We ran optB86b-vdW on Ti3Ge2 (100) (P4/mbm) (slab thickness = 13.5 Å) and found that its work function Φ is 4.05 eV. When a neutral calcium-on-gallium antisite defect (Ca_Ga) in BaCaPt2Ga2 (P-3m1) (simulation box of 24 atoms) is calculated with GGA-PBEsol, the D(E) averaged from about 0.4 eV below to about 0.4 eV above E_F is 0.595 states/eV per atom. When the (100) surface of Ir3Zn (I4/mmm) (5.7 Å film) is calculated with GGA-PBEsol, the work function Φ is 5.39 eV. We ran WC on InCu5 (Pm) and found that its D(E) averaged from about 0.4 eV below to about 0.4 eV above E_F is 0.306 states/eV per atom.